Calculated properties

According to HSE06 + spin-orbit coupling, electrons in AgBO2 (space group Cc) has a Seebeck coefficient at 600 K and a carrier concentration of 1e+18 cm⁻³ of -564 μV K⁻¹, a Seebeck coefficient at 600 K and a carrier concentration of 1e+19 cm⁻³ of -367 μV K⁻¹, a Seebeck coefficient at 600 K and a carrier concentration of 1e+20 cm⁻³ of -180 μV K⁻¹ and a Seebeck coefficient at 600 K and a carrier concentration of 1e+21 cm⁻³ of -52 μV K⁻¹.